## InTiIrO5 in Cc
r2SCAN+U results
calculated density: 7.77 g/cc
E_hull (compound itself excluded from the hull): 139 meV/atom